Calculated properties

The initial uptake of RuO4 after the inhibitor 3-hexyne (100 Pa; a full layer wherever it stays) on bare Ru(0001) vs. a-SiO2 (4.1 OH/nm²) (P_prec = 10 Pa) was studied in transition-state theory on optB88-vdW//r²SCAN+rVV10 (no better than guessing on published processes) (remark: r2SCAN+rVV10 missed its lab check on sticking probabilities; first steps on ideal surfaces, not a film's selectivity; one patch of a glass that a learned potential made; the limits are for a further step that takes 1 s or no time; the slab has a lower form; this approach missed its lab check on selectivity; uptake on Ru(0001) is rough), where its lower limit of log10 of the uptake rate on Ru(0001) over that on SiO2 (150 °C) equals 10.1, its lower limit of log10 of the uptake rate on Ru(0001) over that on SiO2 (250 °C) equals 9.0, its lower limit of log10 of the uptake rate on Ru(0001) over that on SiO2 (350 °C) equals 8.2, its upper limit of log10 of the uptake rate on Ru(0001) over that on SiO2 (150 °C) equals 22.2, its upper limit of log10 of the uptake rate on Ru(0001) over that on SiO2 (250 °C) equals 21.1 and its upper limit of log10 of the uptake rate on Ru(0001) over that on SiO2 (350 °C) equals 20.3.